- isolated slab with 8 metal-atom layers built from bulk P42/nmc ZrO2 in the (100) orientation, Miller indices refer to a 3.6 × 3.6 × 5.2 Å cell, 3 O per 37 Å² cell on each surface replaced by 2 F each: r²SCAN+rVV10 (remark: not checked against measurements; it may have no barrier to the lower form; only metastable) average Bader charge per cation in cation layer 7 from the higher-E_vac surface 2.72 e, average Bader charge per cation in cation layer 8 from the higher-E_vac surface 2.75 e